bare a-InGaZnO4 surface, Si atom (bonded to 4 O, and to O of the surface) of intact adsorbed Si(OEt)4, at a coverage of 0.86/nm² by r2SCAN on r2SCAN+rVV10 geometries (remark: one small patch, and a learned potential made the glass; at best metastable, as a reacted form is lower) => ground-state q_Bader(Si) 3.21 e, atoms-in-molecules (AIM) charge on Si with the core vacancy present and its charge counted 3.34 e, Bader electrons gained by the adsorbate upon core-hole creation (overestimates the charge transfer) 0.28
α-cristobalite SiO2(101) with 4.9 single silanols per nm², C atom (in C2H9N2Si; bonded to 3 H and Si; one of 2 alike) of the adsorbed product of the step O-SiMe2(NMe2)* + N2H4 → O-SiMe2(NHNH2)* + HNMe2 (earlier: SiMe2(NMe2)2 binds at O-H and loses NMe2 as HNMe2), coverage 0.61 per nm² by PBEsol ΔSCF on r2SCAN+rVV10 geometries (remark: its lab check passed, but had no case like this; the product may have lower forms) => C 1s XPS binding energy referred to the vacuum level of the surface before adsorption and calibrated to a single measured peak 290.11 eV
monoclinic ZrO2 [P21/c], C on O's site, in its lowest form at each charge by r²SCAN (remark: the supercell may bias an open shell's anisotropy; not checked against measurements) => minimum eigenvalue of the elastic dipole tensor P(q = +3), electron chemical potential at the VBM (positive for a defect that expands the host) -6.9 eV, P_2 (principal elastic dipole components ordered P_1 ≤ P_2 ≤ P_3, positive = expansive), q = +3, E_F = E_VBM 0.5 eV, largest principal value of the elastic dipole tensor in charge state +3 with the Fermi level at the VBM (positive for lattice expansion) 6.6 eV
Cu(111)-supported Al6 cluster, most stable structure that is 3D or stands on the surface by r2SCAN+rVV10 => d_min(Al-Al) in the cluster 2.60 Å, nearest-neighbour distance to surface Cu 2.37 Å, Σq_Bader over the cluster atoms 3.66 e, sum of the Hirshfeld spin moments of the cluster atoms 0.0 μ_B, E_adh (vs. isolated cluster at its as-adsorbed geometry, positive if bound) 10.96 eV
TaN(100) (cubic, clean, distorted), surface Ta atom (bonded to 5 N and H, and to C of the adsorbate; 0.7 Å below the adsorbate-free surface's top heavy atom) beside intact adsorbed SiMe2(NMe2)2, at a coverage of 0.65/nm² by RPBE ΔSCF on r2SCAN+rVV10 geometries (remark: its lab check passed, but had no case like this; the thin slab distorts; the surface is metastable, as it has a lower form; partly dissociated, with a bond stretched by over 18%; the slab is probably too thin, so it may be 0.4 eV off) => XPS chemical shift of Ta 4f7/2 from the substrate component -0.22 eV
near-interface O vacancy with incorporated N in the HfO2/Si(001) stack, 0.3 Å into the amorphous HfO2 from interface 1, the upper (001) face of Si against HfO2 by HSE06 (remark: one site in one model) => net spin magnetic moment in charge state -1 0.00 μ_B, d_min of the N atom (bond to Si, q = -1) 1.705 Å, net atomic charge on the N atom from IAO population analysis, charge state -1 -1.09 e
interstitial H near the interface of Hf0.5Zr0.5O2/SiO2 on Si(001), 0.3 Å into the amorphous SiO2 from interface 4, the lower (001) face of Si against SiO2, bonded to 1 O at charge +1, bonded to 1 Si at charge -1 by HSE06 (remark: one site in one model; this method missed its lab check) => isotropic Si-29 hyperfine coupling constant of the atom with the largest spin density, charge state 0 -134.1 MHz
Ru(cyclo[CCHCHCHCH]) adsorbed on Ru(0001) precovered with 3.9 O per nm², 1.02 nm² cell by optB88-vdW//rev-vdW-DF2 (remark: the same calculation in rev-vdW-DF2 missed its lab check on clean surfaces) => formation energy, ΔE_form, using solid Ru, CH4 gas and H2 gas as references 6.43 eV, ΔE_ads relative to the clean surface (positive = weaker adsorption) 0.97 eV
wurtzite ZnO, (0001) film at -1% biaxial strain, uniform polarization reversal through the layered hexagonal structure by r2SCAN+rVV10 => P_s along c (ΔP/2) 90.0 μC/cm2, mean anion–cation relative displacement 1.322 Å, anion effective charge Z_eff averaged over its displacement -1.97 e
the Σ57 (871)[-111] symmetric tilt grain boundary in bcc Ta by RPBE (remark: not checked against measurements; may depend on the cell's size) => W_sep 3.82 J m-2
α-Al2O3 [R-3c, no. 167], oxygen-site vacancy next to nitrogen at the oxygen position (V_O–N_O), q = 0, S = 1/2, approximately C1 symmetry by r2SCAN on HSE06 geometries => total aluminum spin population 0.66 electrons, total nitrogen spin population 0.07 electrons, total oxygen spin population 0.27 electrons
thermal Rh ALD on Rh(111) with ethylcyclopentadienylrhodium dicarbonyl pulsed first and N2O second, doses: 10 Pa for 2 s then 100 Pa for 10 s, with 5 s purges by a mean-field microkinetic model on optB88-vdW//rev-vdW-DF2 (worse than guessing on published processes) (remark: this model missed its lab check; the model has no sink for the precursor's carbon, so any that stays limits growth; self-limited growth, with solid C favoured; the cycles swing, perhaps falsely, and their mean is taken) => net GPC (Rh, 200 °C) 1.2 atoms/nm²